DFT results

With DFT (PBE), we obtain for LuO8Ta2Y (C2) a cell parameter a of 7.004 Å, a b-axis lattice constant of 11.02 Å and a c of 5.083 Å.
With DFT (PBEsol), we obtain for germanium replacing indium (Ge_In) in cubic spinel In2O4Zn (Ge doping level: 25%) a calculated largest spacing between adjacent energy levels near the Fermi level of 0.904 eV and a calculated HOMO-LUMO energy gap ΔEHL of 0.000 eV.
Calculations on hexagonal Na3Bi (P63/mmc) with MACE-MPA-0 (machine-learned potential) yield an average volume per atom of 32 Å^3/atom.
With DFT (LDA), we obtain for Al3BGaN8Sc3 (Pm) a direction-averaged hole mass mh (harmonic mean) of 1.616 m_0.
Calculations on the (110) surface of CoRh (P4/mmm) (7.5 Å film) with DFT (PBE) yield a surface energy σ of 2.3 J/m².
With DFT (PBEsol), we obtain for a film, in (110) orientation, of CoFe (~10 Å thick, outermost Fe replaced by Ag) a calculated VBM–CBM gap of 0.0 eV.
Calculations on GeSe2 (Fdd2) with HSE06@PBE yield a calculated Eg^dir of 2.502 eV. Experimentally, GeSe2 (P21/c) has a band gap of 2.5 eV (crystalline).
With DFT (r2SCAN), we obtain for the (010) facet of monoclinic ClKO3 (11.2 Å thin film) an ionization potential (IP) of 7.0 eV.
With DFT (r2SCAN), we obtain for a neutral Al vacancy in RuAl2 (I4/mmm) (27-atom cell) a mean radial displacement of the defect's first coordination shell (positive outward) of -0.017 Å and a maximum change in position of a host atom of 0.161 Å.
With PET-MAD-S 1.6 (machine-learned potential), we obtain for the (100) surface of Hf2CSi (Pmn21) (6.4 Å film) a surface energy σ of 2.5 J/m².
With DFT (PBEsol), we obtain for Sn substituting for Si (site 4 of 4) in Ti3MoSi4 (Pm) (25% Sn) a density of states N(E) averaged over approximately EF ± 0.4 eV of 0.641 states/eV per atom.
With DFT (PBEsol), we obtain for Cd2Te3Zn (C2) a formation energy of -0.4 eV atom⁻¹.
Calculations on a neutral gallium vacancy (V_Ga) (next to 4 P) in Ga4In2P3Sb3 (Pmm2) (supercell of 24 atoms) with DFT (r2SCAN) yield a mean radial displacement of the defect's first coordination shell (positive outward) of -0.278 Å and a maximum change in position of a host atom of 0.573 Å.
Calculations on a neutral interstitial oxygen atom (O_i) in Cl4FeK (P21/c) (supercell of 24 atoms) with DFT (r2SCAN) yield a net μ_spin per cell of 20 μ_B and a max. atomic spin moment ms of 3.903 μ_B.
Calculations on the (101) surface of NaBi (P4/mmm) (14.1 Å film) with LDA+SOC yield a density of states N(E) averaged over approximately EF ± 0.2 eV of 0.470 states/eV per atom.
With DFT (PBEsol), we obtain for CuCrHfSe4 (P2/m) a max. atomic spin moment ms of 2.822 μ_B.
Calculations on a neutral selenium vacancy (V_Se) (next to 3 Hf) in HfSe4Zr (P-3m1) (supercell of 24 atoms) with PBE+D3(BJ) yield a mean radial displacement of the defect's first coordination shell (positive outward) of 0.053 Å and a maximum change in position of a host atom of 0.054 Å.
Calculations on the (001) facet of S-phase Al2CuMg (3.5 Å thin film) with DFT (PBEsol) yield a mean distance to the closest neighbouring atom of 2.521 Å, a separation of the film's two opposite outermost atomic planes of 2.612 Å and a smallest interatomic separation of 2.483 Å.
Calculations on NbWMoS6 (Cm) with PBE+D3(BJ) yield a cell parameter a of 11.89 Å, a b-axis lattice constant of 3.211 Å, a c of 9.470 Å, a theoretical density of 5.961 g cm⁻³, a mean distance to the closest neighbouring atom of 2.407 Å and a lattice parameter β (conventional cell) of 119.4 deg.
Calculations on the (100) facet of Mo2Nb (Fmmm) (6.3 Å thin film) with DFT (PBEsol) yield a mean distance to the closest neighbouring atom of 2.591 Å, a separation of the film's two opposite outermost atomic planes of 4.819 Å and a smallest interatomic separation of 2.552 Å.
With DFT (PBE), we obtain for the (11-20) facet of AuGe2SbTe5 (P3m1) (4.3 Å thin film) a surface energy σ of 0.1 J/m².
Calculations on nitrogen replacing oxygen (N_O) (next to 3 Sn and 1 Zn) in MgO10Sn4Zn (Amm2) (N doping level: 10%) with DFT (PBEsol) yield a calculated HOMO-LUMO energy gap ΔEHL of 0.000 eV.
With DFT (r2SCAN), we obtain for the (110) surface of B2 KCl (Pm-3m) (15.9 Å film) an ionization potential (IP) of 5.8 eV. In the lab, KCl (Fm-3m) shows an ionisation energy of 8.72 eV (photoelectric threshold).
With PET-OMat-S (machine-learned potential), we obtain for In3GaSbN3 (Pm) (remark: doubtful: the cell and its end members may not have kept one structure) an excess enthalpy over a mechanical mixture of Pm In3GaN4 and Pm In3GaSb4 of 177.7 meV atom⁻¹.
Calculations on cadmium replacing aluminum (Cd_Al) (site 3 of 3) in Al3Ga3N2P4 (Cm) (Cd doping level: 16.7%) with DFT (LDA) yield a cell parameter a of 13.57 Å, a b-axis lattice constant of 3.564 Å, a c of 8.698 Å, an avg. dopant–NN distance of 2.185 Å and a relative change in volume per atom of 1.109 %.
Calculations on a 2D sheet of PtS4Se2Sn2 with DFT (PBEsol) yield an EA of 4.9 eV.
With HSE06@PBE, we obtain for Rb2S3 (Cmc21) a calculated VBM–CBM gap of 2.3 eV.
Calculations on a sheet of Janus SnSSe (P3m1) (4 layers) with r2SCAN+D3(BJ) (remark: doubtful) yield an EA of 5.1 eV.
With DFT (LDA), we obtain for carbon replacing nitrogen (C_N) (site 3 of 4) in GeN4Si2 (P21/m) (site fraction 1/16) (remark: doubtful: it includes the strain energy of another functional's geometry) a ΔE_sub of 3.9 eV.
Calculations on C3GeSi4 (P3m1) with GFN1-xTB (tight binding) yield a density of states N(E) averaged over approximately EF ± 0.4 eV of 0.243 states/eV per atom.
With DFT (PBE), we obtain for the (100) surface of HfZrN (Pmn21) (8.2 Å film) a work function Φ of 3.2 eV.
With DFT (PBE), we obtain for CuAl2-type AgIn2 a cell parameter a of 6.946 Å, a c of 5.817 Å, a theoretical density of 7.987 g cm⁻³, a mean distance to the closest neighbouring atom of 2.971 Å and a smallest interatomic separation of 2.909 Å. In experiments on it, a = 6.883, c = 5.615 Å (CuAl2 type).